Simulation summary

Within r2SCAN, an extra Sr atom in organosilicate glass (SiCOH) with CH2 as a quarter of its bridges (Fermi level at mid-gap) (remark: not checked against measurements; the glass is a bond-switching model) is found to have an equilibrium charge state of 2 e.
Within optB88-vdW//rev-vdW-DF2, Mo(NH)Br adsorbed on the Mo/N-terminated (001) surface of β-Mo2N (remark: the same calculation in rev-vdW-DF2 missed its lab check) is found to have a reaction energy to form it from solid molybdenum and gaseous HBr, NH3 and H2 of -1.99 eV.